Compound & Functional & Remark & Work per unit area to separate the interface into two free surfaces [J/m^2] \\
\hline
P2$_1$/c Pd$_7$Se$_2$(001) grown on Fm-3m lithium iodide (100) & r²SCAN+rVV10 & this method failed a lab check: work of separation & 0.57 \\